H_i in the W(110)/a-Al$_{2}$O$_{3}$/W(110) stack with 6.2 excess O per nm², 3.8 Å inside the electrode from interface 1, 8.8×10¹³ per cm² / DFT-HSE06 (remark: one site in one model) / charge state of the H atom by Bader charge partitioning: -0.57 e
H interstitial in an Ru(0001)/amorphous Al$_{2}$O$_{3}$/Ru(0001) stack, 3.1 Å inside the electrode from interface 1, 10.5×10¹³ per cm² / DFT-HSE06 (remark: one site in one model; run without spin) / charge state of the H atom by Bader charge partitioning: -0.21 e
trigonal YOF, H on the O site / DFT-r2SCAN (remark: this charge state isn't settled; may be far off, from a poor partition) / QTAIM charge of the H atom with the defect in the -2 charge state: -0.70 e / QTAIM charge of the H atom with the defect in the -3 charge state: -0.69 e
Si$_{2}$CN$_{4}$ (Aea2), H interstitial defect / DFT-r2SCAN / QTAIM charge of the H atom with the defect in the +1 charge state: 0.43 e / QTAIM charge of the H atom with the defect in the -1 charge state: -0.03 e
cuprite Cu$_{2}$O, H on the O site / DFT-r2SCAN / QTAIM charge of the H atom with the defect in the +1 charge state: -0.36 e / QTAIM charge of the H atom with the defect in the 0 charge state: -0.31 e / QTAIM charge of the H atom with the defect in the -1 charge state: -0.38 e
4H-SiC, H on the C site, on the 2a site with 4 Si neighbours at a mean 1.89 Å / DFT-r2SCAN / QTAIM charge of the H atom with the defect in the +3 charge state: -0.58 e / QTAIM charge of the H atom with the defect in the +1 charge state: -0.80 e / QTAIM charge of the H atom with the defect in the 0 charge state: -0.81 e / QTAIM charge of the H atom with the defect in the -1 charge state: -0.76 e
rhombohedral MoS$_{2}$, H interstitial defect / r2SCAN+rVV10 / QTAIM charge of the H atom with the defect in the +1 charge state: 0.15 e / QTAIM charge of the H atom with the defect in the 0 charge state: 0.05 e / QTAIM charge of the H atom with the defect in the -1 charge state: -0.02 e